We ran r2SCAN+rVV10 on AlIn26P27 (#216) and found that its G-modulus is 34 GPa and its Young's modulus is 89 GPa.